Calculated properties

VASP (PBE-MBD) predicts that CF2(CN)2 has a lattice energy of 37.2 kJ mol⁻¹ and a volume per mole of 66.3 cm³/mol.